DFT results

Calculations on Ge_{V} in Cu3V2O8 [P-1] (1 of 4 replaced) with DFT (PBEsol) (remark: doubtful: the cells may be in different spin or electronic states, so their differences needn't come from the stated change) yield a spin polarization around the Fermi energy of -6.42 % and a largest local spin magnetic moment μ_spin of 0.542 μ_B.